Calculated properties

| crystal | symmetry | system | functional | remark | formation energy E_f [eV] |
|---|---|---|---|---|---|
| CrVSe2Te2 | P-6m2, hexagonal | neutral vacancy on the vanadium sublattice, vs. pure elements, 24 atoms/cell | LDA | doubtful: it includes the strain energy of another functional's geometry | 1.6 |
| B1 MgO | - | neutral O self-interstitial, 54-atom host supercell, Mg-rich regime | PBE | - | 8.1 |
| ordered K0.2Na0.8Cl | C2/m, monoclinic | neutral vacancy on the Cl sublattice (site 1 of 3), vs. pure elements, 30 atoms/cell | PBE | doubtful: it relaxed to a cell whose proportions differ from the given one's by over 8% | 4.4 |
| InGaP2 | R-3m | neutral Ga-on-P antisite, 28-atom cell, from the pure elements | r2SCAN+D3(BJ) | - | 0.0 |
| perovskite Sc3AlN | - | neutral antisite Al on the N sublattice, vs. pure elements, 40 atoms/cell | rVV10 | doubtful: it includes the strain energy of another functional's geometry | 10.1 |
| Ti2Pt3Se10 | P-3m1, trigonal | neutral vacancy on the Ti sublattice, vs. pure elements, 45 atoms/cell | PET-MAD-S 1.6 (machine-learned potential) | doubtful: it includes the strain energy of another functional's geometry | 6.1 |
| PbZr3O4F6 | Fm-3m, cubic | neutral vacancy on the Zr sublattice, vs. pure elements, 28 atoms/cell | PBEsol | doubtful | 16.9 |
| Ga4Al2N5P | P3m1, trigonal | neutral vacancy on the Ga sublattice (site 2 of 4), vs. pure elements, 36 atoms/cell | r2SCAN | doubtful: it includes the strain energy of another functional's geometry | 4.9 |
| PdGa5 | I4/mcm, tetragonal | neutral interstitial N, 24-atom host supercell, Pd-rich regime | PET-OMAD-S (machine-learned potential) | - | 0.4 |
| NbWS4 | P-6m2 | neutral W vacancy, 24-atom cell, from the pure elements | LDA | doubtful: it includes the strain energy of another functional's geometry | 6.4 |
| NbSiC2 | P63mc, hexagonal | neutral vacancy on the Nb sublattice, vs. pure elements, 32 atoms/cell | PET-OMAD-S (machine-learned potential) | - | 3.8 |
| Zr2Ti3N5 | R-3m | neutral H interstitial, 40-atom cell, from the pure elements | PET-OMat-S (machine-learned potential) | - | 1.7 |
| ordered In0.5Ga0.5Te | R-3m, rhombohedral | neutral vacancy on the In sublattice, vs. pure elements, 28 atoms/cell | SevenNet-0 (machine-learned potential) | - | 0.7 |
| ordered Hf0.5Zr0.5O2 | Pc, monoclinic | neutral vacancy on the O sublattice (site 3 of 4), vs. pure elements, 24 atoms/cell | PBE | - | 6.0 |
| In3Ga2AlAs6 | P3m1, trigonal | neutral Ga self-interstitial, vs. pure elements, 36 atoms/cell | r2SCAN | doubtful: it includes the strain energy of another functional's geometry | 2.8 |
| MgBe4Au3 | R3, rhombohedral | neutral antisite Mg on the Au sublattice, vs. pure elements, 32 atoms/cell | PBE | - | 0.9 |
| Sc2PbSnO6 | R3, rhombohedral | neutral vacancy on the Sc sublattice (site 2 of 2), vs. pure elements, 30 atoms/cell | PBEsol | - | 9.7 |
| defect chalcopyrite ZnGa2S4 | I-4 | neutral S interstitial, 35-atom cell, from the pure elements | PET-OMat-S (machine-learned potential) | - | 1.9 |
| CuAl2-type Zr2Fe | - | neutral antisite Fe on the Zr sublattice, 24-atom host supercell, Fe-rich regime | r2SCAN+rVV10 | doubtful: it includes the strain energy of another functional's geometry | 0.7 |
| HfPtSi2 | Pmc21 | neutral Si-on-Pt antisite, 32-atom cell, from the pure elements | PBEsol | doubtful: it relaxed to a cell whose proportions differ from the given one's by over 8% | 2.0 |
| KMgH3 | Pm-3m | neutral H vacancy, 40-atom cell, from the pure elements | MACE-MPA-0 (machine-learned potential) | - | 1.0 |
| Li15Si4 | I-43d, cubic | neutral vacancy on the Li sublattice (13-fold site), 38-atom host supercell, Li-rich regime | rSCAN | doubtful: it includes the strain energy of another functional's geometry | 1.3 |
| W2Mo2S3Se5 | Pm | neutral S vacancy (site 1 of 3), 24-atom cell, from the pure elements | rev-vdW-DF2 | doubtful: it includes the strain energy of another functional's geometry | 3.5 |
| MgZn2O3 | Imm2 | neutral Zn-on-Mg antisite, under +1% of biaxial strain in the (100) plane ({110} on the underlying cubic axes), 30-atom cell, from the pure elements | SevenNet-l3i5 (machine-learned potential) | - | 2.3 |